Computed values

[CCSD(T)//PBE0-D3(BJ)] the gas-phase reaction BiBr3 + NH3 → BiBr2(NH2) + HBr (remark: not checked against measurements): ΔrH(298 K) = 97.8 kJ/mol
[optB88-vdW//PBE0-D3(BJ)] the gas-phase reaction Al(CH3CH(CH2)CH3)2(CH2CHCH2) → Al(CH3CH(CH2)CH3)(CH2CHCH2)(CH3CHCH2) + CH3 (remark: not checked against measurements): heat of reaction, ΔH, at 298 K = 303.2 kJ/mol
[ωB97M-V//ωB97X-D3(BJ)] vapor-phase reaction of (acetylacetonato)(1,5-cyclooctadiene)rhodium with Si2H6 yielding Rh(SiH3)2(acac)(cod), acac: acetylacetonate, cod: 1,5-cyclooctadiene (remark: this method missed its lab check on transition metals' reaction enthalpies): reaction enthalpy ΔH_r (298 K) = -43.2 kJ/mol, Gibbs free energy of the products relative to the reactants at 100 °C and 1 bar = 20.6 kJ/mol, Gibbs free energy of the products relative to the reactants at 200 °C and 1 bar = 38.0 kJ/mol, Gibbs free energy of the products relative to the reactants at 300 °C and 1 bar = 55.3 kJ/mol, Gibbs free energy of the products relative to the reactants at 400 °C and 1 bar = 72.5 kJ/mol
[r2SCAN-D4//PBE0-D3(BJ)] gas-phase reaction Te(NEtMe)2 → TeH(NEtMe) + MeN=CHMe (remark: not checked against measurements): ΔrH(298 K) = 49.4 kJ/mol
[PBE0-D3(BJ)] gas-phase reaction ZnH(OiPr) → ZnH2 + Me2CO (remark: not checked against measurements): ΔrH(298 K) = 96.1 kJ/mol, molar reaction entropy Δ_rS_m at 298 K and 1 bar = 147 J/(mol K)
[ωB97M-V//ωB97X-D3(BJ)] exchange reaction AlF3(g) + AlI3(g) → AlF2I(g) + AlFI2(g) (remark: not checked against measurements): reaction enthalpy ΔH_r (298 K) = 0.8 kJ/mol, Gibbs free energy of the products relative to the reactants at 100 °C and 1 bar = -8.4 kJ/mol, Gibbs free energy of the products relative to the reactants at 200 °C and 1 bar = -11.3 kJ/mol, Gibbs free energy of the products relative to the reactants at 300 °C and 1 bar = -14.3 kJ/mol, Gibbs free energy of the products relative to the reactants at 400 °C and 1 bar = -17.3 kJ/mol
[r2SCAN-D4//ωB97X-D3(BJ)] gas-phase insertion Si(CH3)3(N(CH3)2) + SiH2 → CH3N(CH3)Si(CH3)2SiH2CH3: reaction enthalpy ΔH_r (298 K) = -235.4 kJ/mol
[r2SCAN+rVV10//PBE0-D3(BJ)] gas-phase reaction tmeda → CH3N(CH3)CH2CH2 + N(CH3)2, tmeda: tetramethylethylenediamine (remark: not checked against measurements): heat of reaction, ΔH, at 298 K = 285.0 kJ/mol
[CCSD(T)//PBE0-D3(BJ)] gas-phase reaction Cu(Me-amd) → CuH + CH3NC(CH3)NCH2, Me-amd: N,N'-dimethylacetamidinate (remark: not checked against measurements): heat of reaction, ΔH, at 298 K = 170.3 kJ/mol
[CCSD(T)//PBE0-D3(BJ)] the gas-phase reaction InH2(NEt2) → InH2(NHEt) + C2H4 (remark: not checked against measurements): ΔrH(298 K) = 71.3 kJ/mol
[r2SCAN-D4//ωB97X-D3(BJ)] the gas-phase silylation SiH2I2 + Si2H6 → SiH3SiHI2 + SiH4 (remark: not checked against measurements): reaction enthalpy ΔH_r (298 K) = -7.9 kJ/mol
[r2SCAN-D4//PBE0-D3(BJ)] gas-phase reaction CH2CHCCH → CH2CCCH + H: heat of reaction, ΔH, at 298 K = 378.8 kJ/mol
[ωB97M-V//PBE0-D3(BJ)] gas-phase reaction MoO2Br2 + NH3 → MoO2Br(NH2) + HBr (remark: not checked against measurements): ΔrH(298 K) = 43.3 kJ/mol, free energy change ΔG for the reaction at 298 K, 1 bar = 43 kJ/mol, free energy change ΔG for the reaction at 500 K, 1 bar = 41 kJ/mol, free energy change ΔG for the reaction at 700 K, 1 bar = 39 kJ/mol
[PW6B95-D3(BJ)//ωB97X-D3(BJ)] exchange reaction HfF4(g) + SiH2Cl2(g) → HfHF3(g) + SiHCl2F(g) (remark: not checked against measurements): reaction enthalpy ΔH_r (298 K) = 71.2 kJ/mol
[PBE0-D3(BJ)] the gas-phase reaction In(OMe) → InH + HCHO (remark: not checked against measurements): ΔrH(298 K) = 191.6 kJ/mol, molar reaction entropy Δ_rS_m at 298 K and 1 bar = 120 J/(mol K)
[ωB97M-V//PBE0-D3(BJ)] gas-phase reaction TaI5 → TaI4 + I (remark: not checked against measurements; unsure, as CCSD(T) disagrees): heat of reaction, ΔH, at 298 K = 150.9 kJ/mol
[CCSD(T)//PBE0-D3(BJ)] the gas-phase reaction B(OtBu)3 + H2O → B(OH)(OtBu)2 + tBuOH (remark: not checked against measurements): ΔrH(298 K) = 2.6 kJ/mol
[CCSD(T)//PBE0-D3(BJ)] gas-phase reaction InMe2(OiPr) + H2O → InMe(OH)(OiPr) + CH4 (remark: not checked against measurements): ΔrH(298 K) = -52.1 kJ/mol
[ωB97M-V//PBE0-D3(BJ)] gas-phase reaction Zr(CH3O)(MeCp)2(CH3) → Zr(CH3O)(MeCp)(CH3) + MeCp (remark: not checked against measurements): heat of reaction, ΔH, at 298 K = 387.4 kJ/mol
[PW6B95-D3(BJ)//ωB97X-D3(BJ)] the gas-phase protolysis Si(CH3)3(N(CH3)2) + N2H4 → Si(CH3)3(NHNH2) + HN(CH3)2: reaction enthalpy ΔH_r (298 K) = -2.5 kJ/mol
[r2SCAN-D4//ωB97X-D3(BJ)] protolytic elimination of HI from TaI5 + N2H4 to form Ta(NH2NH)I4 in the gas phase (remark: the same calculation in ωB97M-V missed its lab check on transition metals' reaction enthalpies): reaction enthalpy ΔH_r (298 K) = -35.0 kJ/mol
[PBE0-D3(BJ)//ωB97X-D3(BJ)] gas-phase reaction HfCl4 + SiF(OSiH3)3 → HfCl3F + SiCl(OSiH3)3, second reactant: a molecular model of a fluoride; surface modeled: silica (remark: not checked against measurements): reaction enthalpy ΔH_r (298 K) = 28.2 kJ/mol
[CCSD(T)//ωB97X-D3(BJ)] gas-phase oxidative addition of SiH4 to Rh(acac) to form RhH(SiH3)(acac), acac: acetylacetonate (remark: the same calculation in ωB97M-V missed its lab check on transition metals' reaction enthalpies; a ground state's spin is unsure; the bond is only partly broken in the product): reaction enthalpy ΔH_r (298 K) = -228.8 kJ/mol
[ωB97M-V//PBE0-D3(BJ)] gas-phase reaction GaH2(OiPr) → GaH + iPrOH (remark: not checked against measurements): ΔrH(298 K) = 122.2 kJ/mol, free energy change ΔG for the reaction at 298 K, 1 bar = 79 kJ/mol, free energy change ΔG for the reaction at 500 K, 1 bar = 49 kJ/mol, free energy change ΔG for the reaction at 700 K, 1 bar = 19 kJ/mol
[rev-vdW-DF2//PBE0-D3(BJ)] gas-phase reaction Al(CH2CHCH2)I2 → AlHI2 + CH2CCH2 (remark: not checked against measurements): heat of reaction, ΔH, at 298 K = 153.7 kJ/mol
[ωB97M(2)//PBE0-D3(BJ)] gas-phase reaction GaMe2(NHEt) → GaHMe2 + HN=CHMe (remark: not checked against measurements): ΔrH(298 K) = 141.1 kJ/mol
[PBE0-D3(BJ)//ωB97X-D3(BJ)] the gas-phase protolysis SiH(CH3)3 + HI → SiI(CH3)3 + H2: reaction enthalpy ΔH_r (298 K) = -89.6 kJ/mol
[RPBE//PBE0-D3(BJ)] gas-phase reaction CH3CH2OH → C2H4 + H2O (remark: not checked against measurements): heat of reaction, ΔH, at 298 K = 34.2 kJ/mol
[ωB97M-V//PBE0-D3(BJ)] gas-phase reaction Ti(NMe2)3(NEt2) → Ti(NHEt)(NMe2)3 + C2H4 (remark: not checked against measurements): ΔrH(298 K) = 78.5 kJ/mol, free energy change ΔG for the reaction at 298 K, 1 bar = 28 kJ/mol, free energy change ΔG for the reaction at 500 K, 1 bar = -7 kJ/mol, free energy change ΔG for the reaction at 700 K, 1 bar = -41 kJ/mol
[ωB97M-V//PBE0-D3(BJ)] gas-phase reaction Ge2H6 + NH3 → GeH2(GeH3)(NH2) + H2 (remark: not checked against measurements): ΔrH(298 K) = 21.7 kJ/mol, free energy change ΔG for the reaction at 298 K, 1 bar = 25 kJ/mol, free energy change ΔG for the reaction at 500 K, 1 bar = 27 kJ/mol, free energy change ΔG for the reaction at 700 K, 1 bar = 28 kJ/mol
[r2SCAN-D4//PBE0-D3(BJ)] the gas-phase reaction GaMe2(vinyl) → GaHMe2 + C2H2 (remark: not checked against measurements): ΔrH(298 K) = 181.5 kJ/mol
[CCSD(T)//PBE0-D3(BJ)] gas-phase reaction SiH3Et → SiH2 + C2H6: ΔrH(298 K) = 217.3 kJ/mol